First-principles data

Within PBEsol + Boltzmann transport with a constant mean free path, YRuGa3 (Pm-3m) (r2SCAN structure) (remark: the same calculation in r2SCAN missed its lab check; the mean Hall coefficient's sign depends on the scattering that is assumed) is found to have an ordinary RH (295 K, B → 0) of 2.47 ×10⁻¹⁰ m³/C.
Within unimolecular rate theory on r2SCAN-D4//PBE0-D3(BJ), gaseous Ni(iPr-dad)2 (10 Pa in 100 Pa of N2, iPr-dad: 1,4-diisopropyl-1,4-diazabutadiene) (remark: the same calculation in ωB97M-V missed its lab check on main-group rates; the fastest channel needs a change of spin, so may be far slower; a ground state's spin is unsure) is found to have a log10 of the upper-bound overall first-order rate of one-step unimolecular decomposition in s⁻¹ at 100 °C of -9.1, a log10 of the upper-bound overall first-order rate of one-step unimolecular decomposition in s⁻¹ at 200 °C of -3.1, a log10 of the upper-bound overall first-order rate of one-step unimolecular decomposition in s⁻¹ at 300 °C of 0.8, a log10 of the upper-bound overall first-order rate of one-step unimolecular decomposition in s⁻¹ at 400 °C of 3.5 and a temperature for an upper-limit total one-step unimolecular decomposition rate of 0.01 s⁻¹ of 225 °C.